Simulation summary

formula, theory, result
"a-Ti₀.₆₂(Si,Ge)0.38/Si₀.₅Ge₀.₅ contact sample #2 with Si-site P (plane 2, site #3, neighbors 1 × Ti, 2 × Ge, 2 × Si)", "r2SCAN (VASP, relaxed, k points: 4)", segregation energy E_seg from the bulk -0.61 eV; electron Schottky barrier shift ΔφBn -0.180 eV; ΔV (doped − undoped) 6.74 Å3
"B_Si at the a-Ti₀.₅₀Si₀.₅₀/Si contact (plane 2, site 1, 4 Si neighbours, sample 14)", "r2SCAN (our DFT code, on VASP's structure, k points: 4)", segregation energy E_seg from the bulk -0.61 eV; electron Schottky barrier shift ΔφBn 0.144 eV
"arsenic impurity occupying germanium site 3 in plane 4, surrounded by 1 Ge and 3 Si, at an amorphous Ti₀.₅₀(Si,Ge)0.50 contact on Si₀.₅Ge₀.₅ (sample 6)", "HSE06 (VASP, unrelaxed)", segregation energy E_seg from the bulk -0.48 eV; electron Schottky barrier shift ΔφBn -0.760 eV
"gallium impurity occupying germanium site 3 in plane 3, surrounded by 2 Ge and 2 Si, at an amorphous Ti₀.₅₀(Si,Ge)0.50 contact on Si₀.₅Ge₀.₅ (sample 10)", "HSE06 (VASP, unrelaxed)", segregation energy E_seg from the bulk -0.58 eV; electron Schottky barrier shift ΔφBn 0.475 eV
"sulfur dopant replacing silicon at site 8 of atomic plane 4 (coordinated by 4 Si) at the interface between silicon and amorphous Ti₀.₅₀Si₀.₅₀, wide sample 7", HSE06 + spin-orbit coupling, segregation energy E_seg from the bulk -0.86 eV; electron Schottky barrier shift ΔφBn -0.528 eV
"Al for Ge in plane 5 (site 3, with 1 Ge and 3 Si as neighbours) at a contact of amorphous Ti0.50(Si,Ge)0.50 on Si0.5Ge0.5, sample 4", "r2SCAN (VASP, relaxed)", segregation energy E_seg from the bulk -0.22 eV; electron Schottky barrier shift ΔφBn 0.760 eV; ΔV (doped − undoped) -1.16 Å3
gallium incorporated in the film on the silicon site surrounded by 2 titanium and 4 silicon atoms (site 1) in sample 6 of silicon contacted with amorphous Ti₀.₅₀Si₀.₅₀, "r2SCAN (our DFT code, on VASP's structure, k points: 4)", segregation energy E_seg from the bulk -0.89 eV; electron Schottky barrier shift ΔφBn 0.086 eV
"As for Si in the film (site 11, with 4 Ti and 3 Si as neighbours) at a contact of amorphous Ti0.50Si0.50 on Si, wide sample 5", HSE06 + spin-orbit coupling, segregation energy E_seg from the bulk -0.48 eV; electron Schottky barrier shift ΔφBn 0.016 eV
wide sample 9 of the Si/amorphous Ti₀.₅₀Si₀.₅₀ interface with Sb in place of Si at site 2 of layer 1 (surrounded by 1 Ti and 4 Si), HSE06 + spin-orbit coupling, segregation energy E_seg from the bulk -1.17 eV; electron Schottky barrier shift ΔφBn -0.086 eV
"C for Si in plane 2 (site 4, with 1 Ti and 4 Si as neighbours) at a contact of amorphous Ti0.50Si0.50 on Si, sample 7", "r2SCAN (our DFT code, unrelaxed)", segregation energy E_seg from the bulk 0.42 eV; electron Schottky barrier shift ΔφBn 0.028 eV
"In-doped a-Ti₀.₅₀Si₀.₅₀/Si contact sample 15 (dopant on Si site 4, layer 2, coordination: 1 Ti + 4 Si)", "r2SCAN (our DFT code, on VASP's structure, spin orbit: False)", segregation energy E_seg from the bulk -1.11 eV; electron Schottky barrier shift ΔφBn 0.122 eV
"Sb-for-Si substitution in layer 1 of a-Ti₀.₅₀(Si,Ge)0.50/Si₀.₅Ge₀.₅ interface sample 11 (site 2, NN: 2 Ge + 2 Si)", "r2SCAN (VASP, relaxed, k points: 4, spin orbit: False)", segregation energy E_seg from the bulk -1.04 eV; electron Schottky barrier shift ΔφBn -0.500 eV; ΔV (doped − undoped) 10.1 Å3
"amorphous Hf₀.₅₀Si₀.₅₀ contact on Si (sample 3) with B at void site 2 of the film, next to 3 Hf and 5 Si atoms", "HSE06 (VASP, unrelaxed, k points: 4, spin orbit: False)", segregation energy E_seg from the bulk -1.04 eV; electron Schottky barrier shift ΔφBn -0.009 eV
"Al for Si in plane 2 (site 1, with 4 Si as neighbours) at a contact of amorphous Ti0.50Si0.50 on Si, sample 23", HSE06 + spin-orbit coupling, segregation energy E_seg from the bulk -0.6 eV; electron Schottky barrier shift ΔφBn 0.300 eV
"B in a void of the film (site 3, with 3 Ti, 3 Ge and 1 Si as neighbours) at a contact of amorphous Ti0.50(Si,Ge)0.50 on Si0.5Ge0.5, sample 3", "r2SCAN (our DFT code, unrelaxed)", segregation energy E_seg from the bulk -1.26 eV; electron Schottky barrier shift ΔφBn -0.03 eV
"Se_Si at the a-Ti₀.₅₀Si₀.₅₀/Si contact (plane 2, site 1, 4 Si neighbours, sample 14)", "r2SCAN (VASP, unrelaxed)", segregation energy E_seg from the bulk -1.34 eV; electron Schottky barrier shift ΔφBn -0.300 eV